Computed values

## tetragonal Ta2CoB2 (No. 127)
r²SCAN results
mean Bader charge (Ta): 1.40 e
mean Bader charge (Co): -0.25 e
mean Bader charge (B): -1.27 e

## rhombohedral Pb4CmF11 (No. 160)
r²SCAN results
mean Bader charge (Pb): 1.62 e
mean Bader charge (Cm): 2.38 e
mean Bader charge (F): -0.81 e